First-principles data

CsSc12In11Ta4Se36 in P-1 by r2SCAN+rVV10 => mean atomic volume 29.0 Å³/atom